According to PET-OMAD-S (machine-learned potential), Ta3AlC (space group Pm-3m) has a bulk modulus of 211 GPa.

According to PBEsol, Li2Zn2PN (space group P-4m2, #115) has a density of 4.243 g/cm³, a mean distance to the nearest neighbour of 2.230 Å, a mean distance from P to its 8 nearest neighbours of 2.381 Å and a mean distance from N to its 8 nearest neighbours of 2.212 Å.

According to PET-OMAD-S (machine-learned potential), VAs (space group P63/mmc, #194) has a bulk modulus of 146 GPa.

At the vdW-DF-cx level, ordered Sc0.5Al0.5N (space group R-3m, #166) shows a computed band gap of 0.5 eV.